Calculated properties

compound & case & method & remark & minimum energy thermochemically required for the reaction at 0 K [eV] \\
\hline
gas-phase ion-pair formation e⁻ + Zr(vinyl)(NMe2)3 → Zr(vinyl)(NMe2)2⁺ + NMe2⁻ + e⁻ & - & B2GP-PLYP-D3(BJ)//ωB97X-D3(BJ) & not checked against measurements & 8.71 \\
the gas-phase dissociative ionization e⁻ + BCl2(SMe) → BCl2 + SMe⁺ (rearranged) + 2 e⁻ & - & ωB97M-V//ωB97X-D3(BJ) & not checked against measurements & 12.35 \\
the gas-phase dissociative ionization e⁻ + La(vinyl)3 → La(vinyl)2 + C2H3⁺ + 2 e⁻ & - & CCSD(T)//ωB97X-D3(BJ) & not checked against measurements & 11.96 \\
gas-phase dissociative ionization e⁻ + BH2(NMe2) → BH2 + NMe2⁺ (rearranged) + 2 e⁻ & - & CCSD(T)//ωB97X-D3(BJ) & not checked against measurements & 11.41 \\
gas-phase dissociative ionization e⁻ + La(NMe2)2(OH) → La(NMe2)(OH)⁺ + NMe2 + 2 e⁻ & - & PBE0-D3(BJ)//ωB97X-D3(BJ) & not checked against measurements & 7.92 \\
gas-phase dissociative ionization e⁻ + MnCp(CO)(CNMe) → MnCp(CNMe) + CO⁺ + 2 e⁻ & CNMe: methyl isocyanide & ωB97M-V//ωB97X-D3(BJ) & not checked against measurements; a ground state's spin is unsure; spin-contaminated & 14.98 \\
gas-phase dissociative ionization e⁻ + GeMe2(NMe2) → GeMe2 + NMe2⁺ (rearranged) + 2 e⁻ & - & PBE0-D3(BJ)//ωB97X-D3(BJ) & not checked against measurements; a structure keeps a stray imaginary mode & 7.92 \\
gas-phase ion-pair formation e⁻ + SiMe3(NMe2) → SiMe3⁻ + NMe2⁺ (rearranged) + e⁻ & - & CCSD(T)//ωB97X-D3(BJ) & not checked against measurements & 8.94 \\
gas-phase ion-pair formation e⁻ + Pt(vtms)(CO)2 → Pt(CO)2⁻ + SiMe3(vinyl)⁺ + e⁻ & vtms: vinyltrimethylsilane & PBE0-D3(BJ)//ωB97X-D3(BJ) & not checked against measurements & 9.24 \\
gas-phase dissociative ionization e⁻ + MoCl2(NCMe)2 → MoCl(NCMe)2 + Cl⁺ + 2 e⁻ & NCMe: acetonitrile & B2GP-PLYP-D3(BJ)//ωB97X-D3(BJ) & not checked against measurements & 15.71 \\
gas-phase dissociative ionization e⁻ + TiCl3(SMe) → TiCl3 + SMe⁺ (rearranged) + 2 e⁻ & - & ωB97M-V//ωB97X-D3(BJ) & not checked against measurements; unsure, as CCSD(T) disagrees & 10.28 \\
gas-phase dissociative ionization e⁻ + SiMe3(hfac) → SiMe2(hfac) + CH3⁺ + 2 e⁻ & hfac: hexafluoroacetylacetonato & B2GP-PLYP-D3(BJ)//ωB97X-D3(BJ) & not checked against measurements & 11.29 \\